Calculations on the reaction Si-H* + MoOCl4 → Si-Cl* + MoHOCl3 on hydrogen-terminated silicon (110) surface with one H atom on each topmost Si (1.25 nm² periodic slab model) with r²SCAN+rVV10 yield a product-state length of the newly formed Si–Cl bond of 2.09 Å.